First-principles data

| Crystal | Space group | System | Functional | Remark | Result |
|---|---|---|---|---|---|
| V2WSi6 | C222 | neutral V-on-Si antisite (10-fold site), 36-atom cell, from the pure elements | PBEsol | - | E_form 1.40 eV |
| ZnN6 | C2 | P substituting for Zn, 12.5% P | r²SCAN | - | a-axis length 11.41 angstrom; unit-cell edge length b 5.607 angstrom; c-axis length 7.267 angstrom; average bond length at the dopant site (4 nearest neighbors) 2.157 angstrom; volume change per atom 3.107 % |
| cubic MnAl | Pm-3m, no. 221 | rhenium atom occupying an aluminum lattice site, 1 in 16 | r²SCAN+rVV10 | - | ΔE_sub 0.65 eV |
| trigonal Zr6ZnSb2 | P31m, no. 157 | neutral zirconium vacancy (11-fold site), 27-atom cell | r²SCAN+SOC | - | DOS within ~0.4 eV of E_F 0.824 states/eV per atom |
| (100) tetragonal AgCd2AlO4 surface | I-42m, no. 121 | 7.6 Å film | HSE12s | - | theoretical E_g^dir 1.867 eV |
| orthorhombic Hf3TiBi4 | Pmmn, no. 59 | 2D slab, 2 layers | SCAN+rVV10 | - | workfunction 4.58 eV |
| NiAs-type AlP | P63/mmc | Se substituting for P, 1 in 18 | r²SCAN | doubtful | DOS within ~0.4 eV of E_F 0.059 states/eV per atom |
| trigonal RbNiInCl6 | P312, no. 149 | neutral indium self-interstitial, 27-atom cell | SCAN+rVV10 | - | total spin moment m_s of the cell 5 μB; maximum local spin moment 1.437 μB |
| (110) cubic CoPtZn2 surface | Fm-3m, no. 225 | 6.2 Å film | HSE06 | - | workfunction 4.66 eV |
| TaNbNi2Al4 | Cm | (010) surface, 5.6 Å film | HSE06 | - | DOS within ~0.2 eV of E_F 0.518 states/eV per atom |
| Ta3Te2Se4 | Cm | - | LDA | - | V/N 22.3 Å3/atom |
| orthorhombic Bi2Al4O9 | Pbam, no. 55 | antimony atom occupying a bismuth lattice site, 1 in 4 | r²SCAN | - | theoretical max. energy gap near E_F 3.204 eV; theoretical HOMO-LUMO energy gap ΔE_HL 3.204 eV |
| TaIrNiZn | I-4m2 | (100) surface, 5.8 Å film | PBEsol | - | specific surface energy 2.65 J/m^2 |
| (11-20) rhombohedral PdNi2Si4 surface | R-3m, no. 166 | 9.1 Å film | vdW-DF-cx | doubtful: it includes the strain energy of another functional's geometry | specific surface energy 1.85 J/m^2 |
| orthorhombic Ti4Hf2Ir4Co2AlGa3 | Fmm2, no. 42 | - | PBEsol | - | heat of formation -0.62 eV per atom |
| tetragonal CsCl2 | I4/mmm, no. 139 | neutral argon interstitial, 30-atom cell, Cl-rich | PBEsol | - | E_form 0.23 eV |
| rhombohedral Ni6ZnAl8 | R-3, no. 148 | neutral oxygen interstitial, 60-atom cell, from the pure elements | PBEsol | - | E_form -1.87 eV |
| tetragonal Pd2Au2Bi | P4/mbm, no. 127 | - | r²SCAN | - | heat of formation -0.08 eV per atom |
| (100) tetragonal YPd3Au4 surface | I4/mmm, no. 139 | 10.2 Å film | HSE06 | - | theoretical energy gap 0.00 eV |
| (010) orthorhombic Pb5SSe2Te2 surface | Immm, no. 71 | 9.3 Å film | vdW-DF2 | - | ionization energy 4.78 eV |
| tetragonal Ag2PO4 | I4/mmm, no. 139 | neutral silver vacancy, 28-atom cell, from the pure elements | PBEsol | - | E_form 0.54 eV |
| monoclinic RuSe2 | C2/m, no. 12 | 2D slab, 3 layers | r²SCAN+rVV10 | - | ionization energy 5.16 eV |
| cubic CaZnSn | F-43m, no. 216 | - | PET-MAD-S 1.6 (machine-learned potential) | without LO-TO splitting | maximum zone-center phonon frequency (no LO-TO splitting) 198 cm⁻¹ |
| triclinic Ge11Si5 | P1, no. 1 | arsenic atom occupying a germanium lattice site (site 1 of 11), 1 in 44 | LAK | doubtful: it includes the strain energy of another functional's geometry | ΔE_sub 0.71 eV |
| (001) orthorhombic Mg2GeO4 surface | Fddd, no. 70 | 5.4 Å film | MACE-MPA-0+D3(BJ) (machine-learned potential) | - | specific surface energy 1.23 J/m^2 |
| (10-10) rhombohedral Sc2Te3 surface | R-3, no. 148 | 8.1 Å film | vdW-DF3-opt1 | - | ionization energy 5.33 eV |
| monoclinic In4TeSe2S | Pm, no. 6 | germanium atom occupying an indium lattice site (site 4 of 8), 1 in 16 | r²SCAN+D3(BJ) | - | a-axis length 7.033 angstrom; unit-cell edge length b 4.068 angstrom; c-axis length 17.03 angstrom; average bond length at the dopant site (4 nearest neighbors) 2.593 angstrom; volume change per atom -0.202 % |
| tetragonal CaAgF4 | I41/a, no. 88 | - | SevenNet-0+D3(BJ) (machine-learned potential) | - | V/N 14.2 Å3/atom |
| monoclinic TiTa2Si5Ge | C2, no. 5 | - | v2-sregTM | - | DOS within ~0.4 eV of E_F 0.272 states/eV per atom |
| tetragonal In4GaNAs4 | I-4, no. 82 | - | HSE03 | - | theoretical E_g^dir 0.215 eV |
| tetragonal Ti2MnIr2NiAl2 | P-4m2, no. 115 | - | HSE06 | - | DOS within ~0.4 eV of E_F 0.240 states/eV per atom |
| monoclinic SrCuMnSe3 | P21/m, no. 11 | neutral manganese-on-copper antisite, 24-atom cell | HSE06 | - | total spin moment m_s of the cell 22 μB; maximum local spin moment 4.432 μB |